Calculated properties

CH₃OH* → CH₃* + OH* on Ru(101̄5) by harmonic transition-state theory on RPBE//rev-vdW-DF2 (remark: a lower path, on which other bonds change too, may exist) => log10 k_fwd (s⁻¹) at 200 °C 0.2, log10 k_fwd (s⁻¹) at 300 °C 2.4, log10 k_fwd (s⁻¹) at 400 °C 3.9, log10 of the reverse reaction rate per site in s⁻¹ at unit coverages and 300 °C -9.6, common logarithm of the reaction probability per molecule striking the surface from the gas at 300 °C -10.6
loss of one H from AlH₂(N(CH₃)₃)* to form AlH(N(CH₃)₃)* and H* on molybdenum (110) by harmonic transition-state theory on rev-vdW-DF2 (remark: this method missed its lab check on barriers; no saddle, as the path falls straight to the products; further bonds break past the saddle) => log10 k_fwd (s⁻¹) at 200 °C 12.8, log10 k_fwd (s⁻¹) at 300 °C 12.8, log10 k_fwd (s⁻¹) at 400 °C 12.7, log10 of the reverse reaction rate per site in s⁻¹ at unit coverages and 300 °C 11.2